Simulation summary

MgZnO₂ (P3m1, trigonal), (0001)-plane biaxial strain: -1% / GGA-PBE / volume 12 Å3/atom
CsCl-type TaMo / optB88-vdW (remark: without LO-TO splitting) / top zone-centre optical mode 219 cm⁻¹
HfZr₃O₈ (P4̄m2, tetragonal), -3% [001] uniaxial strain / GGA-PBE / strain energy 9.170 meV/atom / uniaxial normal stress (compression negative) -8.807 GPa
HfGeTi₂O₈ (Pmm2, orthorhombic) / GGA-PBE / calculated smallest valence-to-conduction band gap at the same k-point 2.388 eV